DFT results

## Ga6Se5S4 in Pmmn
HSE06+D3 results
volume: 23.2 Å³ per atom

## ScBe₂C₂ in P3̄m1, No. 164, spin-orbit: if heavy
phonons alone in r²SCAN, at 300 K results
phonon-limited electrical resistivity at 300 K (r2SCAN, including any spin-orbit correction): 11.32 micro-ohm cm
electronic mean free path ℓ at T = 300 K from r²SCAN, with any spin–orbit coupling correction included: 9.7 nm

## BiSbB3N3 in P3, (0001) surface
r²SCAN+rVV10 results
E_surf: 0.14 J m⁻²

## Mg₃BN₃ (magnesium boron nitride) in P4/mmm, No. 123
DFT (r2SCAN) results
density: 2.80 g/cm3
energy relative to competing phases: 65 meV per atom
cohesive energy: 4.66 eV/atom
observed: Mg3BN3 (hexagonal, Mg3BN3(I), low-pressure phase, P63/mmc): density = 2.4 g/cm³ (calculated from lattice parameters)

## HfNb₃Zn in P4mm, No. 99
DFT (r2SCAN) results
ΔEf: -0.08 eV/atom

## LiCaBr₅ in Pnma, No. 62
r²SCAN, of the electrons alone, at long wavelengths results
refr. index: 2.026
optical birefringence: 0.934

## ordered YInTe₁.₅Se₀.₅(011̄8) in R3m, No. 160
DFT (r2SCAN) results
E_surf: 0.33 J m⁻²

## Y₂AgBiAl₂Ti₂O₁₂ in P1, No. 1
MS2 results
total magnetic moment per atom: 0.00 μ_B/atom

## Ni₅GeO₈ in C2/m, No. 12
r²SCAN+U results
volume: 10.0 Å³ per atom

## KBa₂Ag₃Te₆ in Pmmn, No. 59
r²SCAN+rVV10 results
total magnetic moment per atom: 0.00 μ_B/atom

## CuGeO3 in R-3
r²SCAN+U results
total magnetic moment per atom: 0.00 μ_B/atom

## ZrGe₂O₆ in P3̄1m, No. 162
hybrid DFT (HSE06) results
computed VBM–CBM gap: 5.33 eV

## La₃Sc₂Al₃O₁₂ in Ia3̄d, No. 230
DFT (r2SCAN) results
bulk elastic modulus: 158 GPa

## ZrNbSn in I4/mmm, No. 139
DFT (r2SCAN) results
bulk elastic modulus: 131 GPa

## Heusler ScPt₂Al
DFT (r2SCAN) results
electron mean free path–resistivity product λρ_0: 9.3 10⁻¹⁶ Ω m²
ρλ along the best axis: 9.3 10⁻¹⁶ Ω m²
ρ × λ (worst-case axis): 9.3 10⁻¹⁶ Ω m²
current spin polarisation (positive for majority spin): 0.00 %

## CaMg₂Hg₆ in P3̄m1, No. 164
DFT (PBEsol) results
volume: 22.6 Å³ per atom

## SrLaAlO₄ (strontium lanthanum aluminate) in I4mm, No. 107, (1 1 0) slab
DFT (r2SCAN) results
VBM depth below vacuum: 5.60 eV

## MnBi (manganese bismuth) in P6₃/mmc, No. 194
DFT (PBEsol) results
electrical resistivity due to phonon scattering at 300 K along the least resistive direction: 36.19 micro-ohm cm
average transport spin polarization P (phonon scattering only): 54 %
unsigned mean current spin polarisation with phonon scattering alone: 54 %
highest spin polarisation of the phonon-limited conductivity along any direction: 56 %

## BaAg₂GeS₄ in I222, No. 23
DFT (r2SCAN) results
ΔEf: -0.93 eV/atom

## CdZn₂Te₃ in Cc, No. 9
hybrid DFT (HSE06) results
computed Eg^dir: 1.94 eV

## Be₃GeAs₂Te₂ in P4̄m2, No. 115
DFT (r2SCAN) results
volume: 21.1 Å³ per atom

## HfTiO(0 1 0) in Cmmm, No. 65
DFT (r2SCAN) results
E_vac − EF: 3.66 eV

## PoTe(0 1 0) in P2, No. 3
r²SCAN+rVV10 results
E_surf: 0.32 J m⁻²

## Ba2FeO4 in I4/mmm
DFT (r2SCAN) results
remark: the magnetic order is undecided
maximum atomic magnetic moment μ_max: 3.15 μB
μ0M: 0.43 T
magnitude of the spin polarization at the Fermi level: 33 %
E(lowest non-FM order) − E(FM): 1 meV per magnetic atom

## NiIrSi in F4̄3m, No. 216
DFT (r2SCAN) results
modulus of elasticity in shear: 88 GPa
Young's modulus E: 234 GPa

## BiGeTe₃ in R3̄, No. 148
DFT (r2SCAN) results
volume: 35.8 Å³ per atom

## HfW₂Be₂C₄ in R3̄m, No. 166, non-spin-polarized
hybrid DFT (HSE06) results
density: 12.03 g/cm3

## PbRe₂O₈ (lead perrhenate) in P3̄, No. 147
DFT (r2SCAN) results
density: 5.96 g/cm3
energy relative to competing phases: -166 meV per atom
cohesive energy: 5.44 eV/atom
observed: PbRe2O8 (phase not stated): density = 6.93 g/cm³

## BaS₂ (barium disulfide) in Cmce, No. 64, temperature: 600, bands: hse06, doping: 21
r²SCAN's bands fitted to HSE06's (with spin-orbit coupling) results
Eg used (HSE06+SOC, < 0 for band overlap): 2.95 eV

## La3Al2O7 in I4/mmm
r²SCAN+rVV10 results
modulus of elasticity in shear: 110 GPa
Young's modulus E: 277 GPa

## HfTa₅N₃ in Cm, No. 8
DFT (r2SCAN) results
ΔEf: -1.11 eV/atom

## Sb₈O₈BrCl₃F₄ in P1, No. 1
r²SCAN+rVV10 results
computed VBM–CBM gap: 3.21 eV